First-principles data

Q: What does r2SCAN give for interstitial W in Zn4SeS3 (space group P-43m) (an ordered alloy) (remark: the spin is unsure; a lower state may be missing)?
A: The local moment on the W atom (charge +2, in its PAW sphere) is 1.52 μB, the local moment on the W atom (charge +1, in its PAW sphere) is 0.76 μB and the local moment on the W atom (charge -1, in its PAW sphere) is 2.10 μB.